When Ag1 Pb1 (P4/mmm) (1:1 superlattice) is calculated with PBEsol, the density is 11.42 g/cm³, the mean distance to the nearest neighbour is 3.100 Å, the lattice constant a is 3.518 Å, the lattice constant c is 3.701 Å, the mean distance from Pb to its 12 nearest neighbours is 3.240 Å and the mean distance from Ag to its 12 nearest neighbours is 3.240 Å.
When a 2D sheet of Se1 Te1 W1 (two monolayers stacked with a 180° twist, tellurium above selenium) is calculated with LDA (remark: doubtful), the electron affinity is 4.75 eV.
We ran MACE-MPA-0+D3(BJ) (machine-learned potential) on tungsten sulfide selenide (P$\bar{3}$m1) (2:2 superlattice) and found that its volume is 18.9 Å³/atom.
We ran PET-OMAD-S+D3(BJ) (machine-learned potential) on ZrBr2Cl2 (P2) (2 + 2 superlattice) and found that its volume is 27.9 Å³/atom.
When Pd1 Pt1 S2 Te2 (Pm) is calculated with optB88-vdW, the volume is 22.1 Å³/atom.
When a 2D sheet of H1 Si3 (bilayer, parallel stacking, H over Si) is calculated with PBE0@PBE, the calculated band gap is 2.15 eV.
We ran MACE-MPA-0 (machine-learned potential) on C4 Hf1 Nb2 Ta1 (P$\bar{6}$m2) (1:1 superlattice) and found that its shear modulus (Hill average) is 80.64 GPa, its Young's modulus (Hill average) is 220.6 GPa, its elastic constant C11 is 393.9 GPa, its elastic constant C12 is 321.0 GPa, its elastic constant C13 is 140.5 GPa and its elastic constant C33 is 514.6 GPa.
We ran LDA on a 2D sheet of ordered InSe$_{0.5}$S$_{0.5}$ (two monolayers stacked with a 180° twist, selenium above indium) (remark: doubtful) and found that its ionization energy is 6.22 eV.
We ran MACE-MPA-0 (machine-learned potential) on Co3 Mo1 Ni3 W1 (P3m1) (2:2 superlattice) and found that its energy of formation is -0.07 eV/atom.
When rubidium tin tribromide (Pm$\bar{3}$m) is calculated with LDA (remark: doubtful: the gap is so narrow that the bands may be inverted), the hole mass (harmonic mean over directions) is 0.021 m_e.
When Ni2AgCuSn4 (P2/m) is calculated with r2SCAN+rVV10 (remark: doubtful: it includes the strain energy of another functional's geometry), the energy of formation is -0.10 eV/atom.
We ran PET-OMAD-S (machine-learned potential) on P2 Re1 W1 (Pmm2) and found that its energy of formation is -0.35 eV/atom.